DFT results

## amorphous InGaZnO<sub>4</sub> (a-InGaZnO<sub>4</sub>), O atom (bonded to 2 In, 1 Ga and 1 Zn; 3.05 Å from the defect) at an O vacancy (charge +2; the missing O was bonded to 2 In and 1 Zn; nearest metals In at 2.2 Å, Ga at 2.4 Å, Zn at 2.7 Å, Ga at 3.0 Å and In at 3.0 Å)
HSE06 on r2SCAN geometries results
remark: such values missed their lab check; a learned potential made the glass
¹⁷O quadrupole coupling C_Q (eQV_zz/h): 1.47 MHz

## amorphous Ga<sub>2</sub>O<sub>3</sub> (a-Ga<sub>2</sub>O<sub>3</sub>), O atom (bonded to 4 Ga; 3.59 Å from the defect) at interstitial H (charge -1; as H on metal; nearest metals Ga at 1.6 Å, Ga at 2.5 Å, Ga at 2.6 Å, Ga at 2.8 Å and Ga at 3.7 Å)
LAK on r2SCAN geometries results
remark: such values missed their lab check; a learned potential made the glass; usually not the lowest form at this charge; includes a lasting rearrangement of the glass
¹⁷O quadrupole coupling C_Q (eQV_zz/h): -2.52 MHz

## amorphous oxide of In and Zn in the atomic ratio 1:5, O atom (bonded to 5 Zn; to 1 In and 3 Zn without the defect; 2.54 Å from the defect) at interstitial H (charge -1; as H on metal; nearest metals Zn at 1.7 Å, Zn at 1.9 Å, In at 2.5 Å, Zn at 2.6 Å and Zn at 2.7 Å)
HSE06 on r2SCAN geometries results
remark: such values missed their lab check; a learned potential made the glass; usually not the lowest form at this charge; the sign means little, as η is near 1
¹⁷O quadrupole coupling C_Q (eQV_zz/h): -1.06 MHz

## amorphous In-Ga-Zn oxide (In:Ga:Zn = 1:1:4), O atom (bonded to 1 In, 1 Ga and 1 Zn; 2.92 Å from the defect) at interstitial H (charge +1; as a hydroxyl; nearest metals Ga at 2.5 Å, Zn at 2.5 Å, Zn at 2.5 Å, Zn at 2.6 Å and Zn at 2.9 Å)
LAK on r2SCAN geometries results
remark: such values missed their lab check; a learned potential made the glass
¹⁷O quadrupole coupling C_Q (eQV_zz/h): -3.73 MHz

## a-In–Ga–Zn–O with cation ratio In:Ga:Zn = 1:3:2, O atom (bonded to 3 Ga; 2.82 Å from the defect) at an O vacancy holding one H (charge +1; as H on metal; the missing O was bonded to 2 Ga and 1 Zn; nearest metals Ga at 1.7 Å, Zn at 1.9 Å, Ga at 2.1 Å, Ga at 2.9 Å and In at 3.5 Å)
LAK on r2SCAN geometries results
remark: such values missed their lab check; a learned potential made the glass
¹⁷O quadrupole coupling C_Q (eQV_zz/h): 5.19 MHz

## a-In–Ga–Zn–O with cation ratio In:Ga:Zn = 1:3:6, O atom (bonded to 2 Ga and 1 Zn at 1.84 to 2.00 Å), defect-free, quenched sample 4
HSE06 on r2SCAN geometries results
remark: such values missed their lab check; a learned potential made the glass; the sign means little, as η is near 1
¹⁷O quadrupole coupling C_Q (eQV_zz/h): -5.71 MHz

## amorphous In-Zn oxide (In:Zn = 1:1), O atom (of a hydroxyl; neighbours Zn at 1.99 Å (which has 4 O), In at 2.20 Å (6 O), In at 2.27 Å (6 O); H at 1.023 Å; 1.02 Å from the defect) at interstitial H (charge -1; as a hydroxyl; nearest metals Zn at 2.0 Å, In at 2.4 Å, In at 2.7 Å, In at 2.7 Å and In at 3.0 Å)
HSE06 on r2SCAN geometries results
remark: such values missed their lab check; a learned potential made the glass; metals trap two of the electrons, and in HSE06 such forms are almost never as stable as charge +1; the sign means little, as η is near 1
¹⁷O quadrupole coupling C_Q (eQV_zz/h): 3.36 MHz
electric-field-gradient (EFG) asymmetry η: 0.86

## a-In–Ga–Zn–O with cation ratio In:Ga:Zn = 3:1:2, O atom (bonded to 2 In and 1 Ga; 3.06 Å from the defect) at an O vacancy holding two H (charge +2; as one H on metal and a hydroxyl; the missing O was bonded to 2 In and 1 Ga; nearest metals Ga at 1.8 Å, In at 2.2 Å, In at 2.4 Å, Ga at 3.4 Å and Zn at 3.5 Å)
HSE06 on r2SCAN geometries results
remark: such values missed their lab check; a learned potential made the glass
¹⁷O quadrupole coupling C_Q (eQV_zz/h): 5.45 MHz